Computed values

## Au2Br6Sn (space group Fddd)
r2SCAN, of the electrons alone, at long wavelengths results
optical birefringence: 0.206
index of refraction (n): 2.094

## Bi2CsCuS4 (space group Cmc2_1)
r2SCAN, of the electrons alone, at long wavelengths results
optical birefringence: 0.332
index of refraction (n): 3.278

## SiO2 (space group P6/mmm)
HSE06, of the electrons alone, at long wavelengths results
optical birefringence: 0.060
index of refraction (n): 1.392
experiment: SiO2 (amorphous): refractive index 1.458 (fibre core); SiO2 (quartz, P3121): size of the birefringence 0.009 (approximate value)

## Al2LiTe4Tl (space group I422)
r2SCAN, of the electrons alone results
optical birefringence: 0.097
index of refraction (n): 2.947